First-principles data

NaLi3Rh2Bi2 (P-4m2) | r²SCAN | magnetization M 0.00 Bohr magnetons per atom